When the reaction O-H* + Zr(NMe2)4 → O-Zr(NMe2)3* + HNMe2 (first ligand exchange) on α-cristobalite SiO2(101) with single silanols (one OH per surface Si) at 4.9 per nm² (1.63 nm² cell) is calculated with r²SCAN+rVV10, the ZPE correction to the adsorption energy of the unreacted adsorbed state is 0.03 eV and the zero-point correction to ΔE_rxn, from the separated reactants to the separated products is 0.03 eV.

We ran r²SCAN+rVV10 on the etch step F2(g) → F (on a further Si) + F (on a further Si and a further Si), with the surface's Si-Si parted (the first reaction of F2 near the Si-Si dimer bond of (*Ge)2(*SiF)SiF; Ge in place of two of the site's Si neighbours) on Si(100)-(2×1):F with one F on each dimer atom (1.18 nm² cell) and found that its ZPE correction to the adsorption energy before reaction is 0.01 eV and its ZPVE correction to ΔE_rxn (product relative to separated reactants) is 0.05 eV.